crystal	symmetry	functional	result
YCu6Au6	Immm	DFT-r2SCAN	average imaginary part of the interband relative permittivity (800–2500 nm) 55
AgCu(SO4)2	R-3	r2SCAN shifted to the HSE06 gap	calculated absorption edge offset above Eg 0.01 eV; direct absorption edge (α = 10 μm⁻¹) 1.46 eV; optical absorption coefficient for vertical transitions at a wavelength of 589 nm 28 per μm; theoretical maximum power conversion efficiency of a 0.5 μm thick solar cell from direct absorption 32.8 %